DFT results

monoclinic Bi3 Ga1 S3 Se3 (Pm)
functional: rev-vdW-DF2
reciprocal of the direction-averaged inverse hole effective mass: 0.577 m₀

rhombohedral Co-Pd-Ni compound Co2PdNi4 (R-3m), (11-20) slab, slab thickness = 5.0 Å
functional: DFT (r2SCAN)
work function: 4.37 eV

Nb2CSTe (P3m1)
functional: r2SCAN+D3(BJ)
lattice constant a: 3.332 Å
c-axis length: 9.131 Å
density ρ: 6.763 g/cc
average nearest-neighbor distance: 2.407 Å
mean spacing of neighbouring layers: 9.131 Å

Cs3RbNa2As2 (P3m1)
functional: hybrid DFT (HSE06)
density ρ: 3.470 g/cc
average nearest-neighbor distance: 3.406 Å
lattice constant a: 5.414 Å
c-axis length: 12.82 Å
mean interatomic distance between rubidium and its 11 nearest neighbouring atoms: 3.780 Å
mean interatomic distance between cesium and its 11 nearest neighbouring atoms: 3.893 Å

monoclinic Pt-Pd-Ni compound Pt2Pd2Ni5 (C2/m), (1 0 0) slab, slab thickness = 10.4 Å
functional: DFT (r2SCAN)
remark: doubtful: it includes the strain energy of another functional's geometry
E_surf: 2.16 J/m^2

Cu2As2O7 (C2/c), neutral O vacancy (site 3 of 4), 44-atom cell, from the pure elements
functional: DFT (r2SCAN)
remark: not the ground state
defect formation energy: 1.91 eV

orthorhombic Ag2 Al2 Se3 Te1 (Fmm2)
functional: DFT (r2SCAN)
modulus of rigidity (Hill average): 17.65 GPa
Young's modulus (Voigt–Reuss–Hill average): 47.84 GPa
formation energy referenced to the P-4m2 phases of AgAlSe2 and AgAlTe2: 9.186 meV atom⁻¹
Poisson's ratio (Voigt–Reuss–Hill average): 0.355
isotropic aggregate VP: 3.938 km s⁻¹
vt (polycrystal): 1.865 km s⁻¹

LiBeAs (P63mc)
functional: DFT (PBEsol)
bulk modulus B0: 74 GPa

rhombohedral Mg-Pd-Bi compound Mg4Pd5Bi4 (R3m)
functional: DFT (r2SCAN)
heat of formation: -0.49 eV per atom

rhombohedral Sc-Ir-Co-Ni compound Sc4IrCoNi2 (R-3m)
functional: DFT (PBEsol)
heat of formation: -0.60 eV per atom

monoclinic C1 Ge3 Si1 (Cm)
functional: optB88-vdW
average DOS within approximately ±0.4 eV of the Fermi level: 0.051 states/eV per atom

ZnAl4As4Se (R3m), (11-20) surface, 8.0 Å film
functional: DFT (r2SCAN)
theoretical direct band gap: 1.763 eV